First-principles data

crystal; space group; functional; result
BaBr₂F; No. 12; HSE06; computed lowest direct bandgap 3.30 eV
ordered Ga₀.₅Al₀.₅Sb; No. 122; HSE06; "computed lowest direct bandgap 1.50 eV; mass density 4.85 g/cc; formation energy ΔE_cp relative to the most competing phases 4 meV per atom"